{"compound": "Cu2HgSiTe2Se2", "space_group": "C2", "method": "r2SCAN", "electron-phonon coupling λ with 0.1 holes per atom in r2SCAN": 0.31, "logarithmic mean energy of the phonons that couple with 0.1 holes per atom in r2SCAN [meV]": 9.4, "superconducting temperature by anisotropic theory with 0.1 holes per atom in r2SCAN [K]": 0.0, "superconducting temperature with 0.1 holes per atom in r2SCAN [K]": 0.0}
{"compound": "ZnCd2MgTe4", "space_group": "I-4, tetragonal", "method": "r2SCAN", "electron-phonon coupling λ with 0.1 holes per atom in r2SCAN": 0.32, "logarithmic mean energy of the phonons that couple with 0.1 holes per atom in r2SCAN [meV]": 6.3, "superconducting temperature by anisotropic theory with 0.1 holes per atom in r2SCAN [K]": 0.0, "superconducting temperature with 0.1 holes per atom in r2SCAN [K]": 0.0}